CCC adsorbed on Al/Ru-terminated RuAl(110) was studied in rev-vdW-DF2, where its shortest adsorbate-to-substrate C–Ru bond distance equals 1.90 Å, its shortest adsorbate-to-substrate C–Al bond distance equals 2.19 Å and its r_max(C–C), adsorbate-internal bonds equals 1.37 Å.

chd adsorbed on Ru(0001) precovered with 0.6 cymene per nm² (1.59 nm² cell, chd: 1,3-cyclohexadiene, cymene: p-cymene) was studied in rev-vdW-DF2, where its shortest adsorbate-to-substrate C–Ru bond distance equals 2.16 Å, its shortest adsorbate-to-substrate H–Ru bond distance equals 1.90 Å, its r_max(C–C), adsorbate-internal bonds equals 1.53 Å and its intra-adsorbate C–H bond length equals 1.15 Å.